First-principles data

| Compound | Space group | Method | Remark | Formation enthalpy [eV atom⁻¹] |
|---|---|---|---|---|
| CuGe2P3 | #44 | DFT-r2SCAN | - | -0.14 |
| Ag2HfSO6 | Fm-3m | DFT-PBEsol | doubtful: two programs disagree under PBEsol | -1.27 |
| Cd3BeTe4 | #115 | SevenNet-0 (machine-learned potential) | - | -0.42 |
| Ga8N7Sb | #121 | PET-OMat-S (machine-learned potential) | - | -0.20 |
| V2Mn3CoGe2 | R3m | WC | doubtful: it includes the strain energy of another functional's geometry | -0.34 |
| AuVZr2 | #123 | DFT-PBEsol | - | -0.24 |
| Se2Br | #12 | DFT (LDA) | - | -0.23 |
| SnHf2Te6 | #12 | AM05 | doubtful: it includes the strain energy of another functional's geometry | -0.54 |
| Nb2Ti3C4 | #12 | DFT-PBEsol | - | -0.83 |
| C10H10Cl6IN2P | #12 | r2SCAN+D3(BJ) | - | -0.25 |
| BiCrO3 | #221 | DFT-HSE06 | not the ground state; doubtful: it includes the strain energy of another functional's geometry | -1.53 |
| Ge4SeTe3 | Pm | DFT (LDA) | - | -0.12 |
| Pt2NiAl3 | P4/mmm | DFT-PBEsol | - | -0.85 |
| HfTiSiGe | P21/m | PBEsol+SOC | doubtful: it includes the strain energy of another functional's geometry | -0.77 |
| NiSc2Mg | #123 | DFT (LDA) | - | -0.28 |
| Al4Te3S3 | #8 | DFT-HSE06 | - | -0.88 |